DFT results

Task: estimate the ωB97M-V//ωB97X-D3(BJ) result for the reaction IrOI2(g) + e⁻ → IrI2⁺(g) + O(g) + 2e⁻ (remark: not checked against measurements; a ground state's spin is unsure).
Answer: 0 K thermochemical threshold energy 13.27 eV

Q: What does PBE0-D3(BJ)//ωB97X-D3(BJ) give for the gas-phase dissociative ionization e⁻ + Zr(NHMe)4 → Zr(NHMe)3⁺ + NHMe + 2 e⁻ (remark: not checked against measurements)?
A: The 0 K thermochemical threshold energy is 9.11 eV.

Q: What does PBE0-D3(BJ)//ωB97X-D3(BJ) give for the gas-phase dissociative ionization e⁻ + SeMe2 → SeMe + CH3⁺ + 2 e⁻ (remark: not checked against measurements)?
A: The 0 K thermochemical threshold energy is 12.59 eV.

Q: What does CCSD(T)//ωB97X-D3(BJ) give for gas-phase negative ion formation via e⁻ + MnH(CO) → Mn(CO)⁻ + H (remark: not checked against measurements; spin-contaminated)?
A: The 0 K thermochemical threshold energy is 1.91 eV.

Task: estimate the PBE0-D3(BJ)//ωB97X-D3(BJ) result for the gas-phase ion-pair formation e⁻ + SiH3CH2SiH2Me → SiH3CHSiH2CH3⁺ (rearranged) + H⁻ + e⁻ (parent molecule: 1,3-disilabutane) (remark: not checked against measurements).
Answer: 0 K thermochemical threshold energy 9.38 eV

Task: estimate the ωB97M-V//ωB97X-D3(BJ) result for H⁺ ejection from gaseous CH2=CHCN under electron impact (products: CHCHCN + H⁺ + 2 e⁻) (parent molecule: acrylonitrile).
Answer: 0 K thermochemical threshold energy 18.29 eV

Q: What does B2GP-PLYP-D3(BJ)//ωB97X-D3(BJ) give for the gas-phase dissociative electron attachment e⁻ + WCpH2 → WCpH + H⁻ (remark: not checked against measurements; a ground state's spin is unsure)?
A: The 0 K thermochemical threshold energy is 2.34 eV.

Task: estimate the PBE0-D3(BJ)//ωB97X-D3(BJ) result for the gas-phase ion-pair formation e⁻ + GeCl2(OMe) → GeCl2⁻ + OCH3⁺ (rearranged) + e⁻ (remark: not checked against measurements).
Answer: 0 K thermochemical threshold energy 7.50 eV

Q: What does PBE0-D3(BJ)//ωB97X-D3(BJ) give for the reaction VI3(g) + e⁻ → VI2⁺(g) + I(g) + 2e⁻ (remark: not checked against measurements; includes a large, rough spin-orbit shift)?
A: The 0 K thermochemical threshold energy is 10.63 eV.

Q: What does ωB97M-V//ωB97X-D3(BJ) give for the reaction TiO(OH)(g) + e⁻ → Ti(OH)⁺(g) + O(g) + 2e⁻ (remark: not checked against measurements; unsure, as CCSD(T) disagrees)?
A: The 0 K thermochemical threshold energy is 13.17 eV.

Q: What does CCSD(T)//ωB97X-D3(BJ) give for gas-phase negative ion formation via e⁻ + NbBr4 → NbBr3⁻ + Br (remark: not checked against measurements)?
A: The 0 K thermochemical threshold energy is 1.15 eV.

Q: What does B2GP-PLYP-D3(BJ)//ωB97X-D3(BJ) give for the electron-induced dipolar dissociation of gaseous GaH2(AsH3) into H⁻ and GaH(AsH3)⁺ (remark: not checked against measurements)?
A: The 0 K thermochemical threshold energy is 8.60 eV.

Q: What does r²SCAN-D4//ωB97X-D3(BJ) give for the gas-phase dissociative electron attachment e⁻ + SnF3(OH) → SnF2(OH)⁻ + F (remark: not checked against measurements)?
A: The 0 K thermochemical threshold energy is 0.96 eV.

Q: What does B2GP-PLYP-D3(BJ)//ωB97X-D3(BJ) give for the gas-phase dissociative ionization e⁻ + ZrCpBr → ZrBr⁺ + Cp + 2 e⁻ (remark: not checked against measurements)?
A: The 0 K thermochemical threshold energy is 11.63 eV.

Task: estimate the ωB97M-V//ωB97X-D3(BJ) result for the gas-phase dissociative ionization e⁻ + InMe2(NH2) → InMe2⁺ + NH2 + 2 e⁻ (remark: not checked against measurements).
Answer: 0 K thermochemical threshold energy 9.12 eV

Task: estimate the ωB97M-V//ωB97X-D3(BJ) result for the gas-phase ion-pair formation e⁻ + 4-MeOC6H4NH2 → C7H8NO⁺ (SMILES COc1ccc([NH])cc1) + H⁻ + e⁻ (parent molecule: 4-methoxyaniline) (remark: not checked against measurements).
Answer: 0 K thermochemical threshold energy 9.99 eV

Q: What does ωB97M-V//ωB97X-D3(BJ) give for the gas-phase dissociative ionization e⁻ + SiH3(CH2Ph) → SiH2(CH2Ph) + H⁺ + 2 e⁻ (remark: not checked against measurements)?
A: The 0 K thermochemical threshold energy is 17.40 eV.

Q: What does r²SCAN-D4//ωB97X-D3(BJ) give for the gas-phase dissociative electron attachment e⁻ + Hf(NMe2)3(OiPr) → Hf(NMe2)3⁻ + OiPr (remark: not checked against measurements)?
A: The 0 K thermochemical threshold energy is 5.06 eV.

Task: estimate the r²SCAN-D4//ωB97X-D3(BJ) result for the gas-phase dissociative electron attachment e⁻ + Ti(vinyl)Cl3 → Ti(vinyl)Cl2⁻ (rearranged) + Cl (remark: not checked against measurements).
Answer: 0 K thermochemical threshold energy 2.87 eV

Task: estimate the r²SCAN-D4//ωB97X-D3(BJ) result for the gas-phase dissociative electron attachment e⁻ + SiEtCl2 → SiEtCl + Cl⁻ (remark: not checked against measurements).
Answer: 0 K thermochemical threshold energy 0.14 eV

Task: estimate the CCSD(T)//ωB97X-D3(BJ) result for dissociative ionization of gaseous CClBr into CCl + Br⁺ + 2 e⁻ by electron impact.
Answer: 0 K thermochemical threshold energy 14.25 eV

Q: What does PBE0-D3(BJ)//ωB97X-D3(BJ) give for the electron-induced dipolar dissociation of gaseous GeClBr3 into Cl⁻ and GeBr3⁺ (remark: not checked against measurements)?
A: The 0 K thermochemical threshold energy is 8.20 eV.

Task: estimate the B2GP-PLYP-D3(BJ)//ωB97X-D3(BJ) result for the gas-phase ion-pair formation e⁻ + PH2(OMe) → PH(OMe)⁺ + H⁻ + e⁻ (remark: not checked against measurements).
Answer: 0 K thermochemical threshold energy 10.52 eV

Task: estimate the ωB97M-V//ωB97X-D3(BJ) result for the gas-phase dissociative electron attachment e⁻ + SrF2 → SrF⁻ + F (remark: not checked against measurements).
Answer: 0 K thermochemical threshold energy 5.01 eV

Q: What does PBE0-D3(BJ)//ωB97X-D3(BJ) give for the gas-phase dissociative electron attachment e⁻ + Al(iPr)Cl2 → AlCl2⁻ + iPr (remark: not checked against measurements)?
A: The 0 K thermochemical threshold energy is 0.71 eV.

Q: What does B2GP-PLYP-D3(BJ)//ωB97X-D3(BJ) give for the gas-phase ion-pair formation e⁻ + dioxane → C4H7O2⁺ (SMILES [CH]1COCCO1) + H⁻ + e⁻ (parent molecule: 1,4-dioxane) (remark: not checked against measurements)?
A: The 0 K thermochemical threshold energy is 9.90 eV.

Q: What does ωB97M-V//ωB97X-D3(BJ) give for the gas-phase dissociative ionization e⁻ + Rh(C5Me5)(CO)2 → Rh(CO)2 + C5Me5⁺ + 2 e⁻ (remark: not checked against measurements)?
A: The 0 K thermochemical threshold energy is 10.50 eV.

Q: What does B2GP-PLYP-D3(BJ)//ωB97X-D3(BJ) give for the dissociative (e,2e) ionization of gas-phase Ti(NCO)4 to NCO⁺ and neutral Ti(NCO)3 (remark: not checked against measurements)?
A: The 0 K thermochemical threshold energy is 16.09 eV.

Q: What does r²SCAN-D4//ωB97X-D3(BJ) give for the electron-induced dipolar dissociation of gaseous TiF(OH)3 into F⁻ and Ti(OH)3⁺ (remark: not checked against measurements)?
A: The 0 K thermochemical threshold energy is 9.90 eV.

Task: estimate the r²SCAN-D4//ωB97X-D3(BJ) result for the gas-phase dissociative electron attachment e⁻ + RuEt(CO) → RuEt⁻ + CO (remark: not checked against measurements).
Answer: 0 K thermochemical threshold energy 1.97 eV

Q: What does PBE0-D3(BJ)//ωB97X-D3(BJ) give for the gas-phase dissociative ionization e⁻ + ZnMe(OH) → ZnMe + OH⁺ + 2 e⁻ (remark: not checked against measurements)?
A: The 0 K thermochemical threshold energy is 17.16 eV.

Task: estimate the r²SCAN-D4//ωB97X-D3(BJ) result for the dissociative (e,2e) ionization of gas-phase P(OH)2 to OH⁺ and neutral P(OH) (remark: not checked against measurements).
Answer: 0 K thermochemical threshold energy 16.97 eV